First-principles data

Formula & Space group & Functional & DOS near E$_{F}$ (about ±0.2 eV) [states/eV per atom] \\
\hline
LuPt5 & P6/mmm & DFT (PBEsol) & 0.755 \\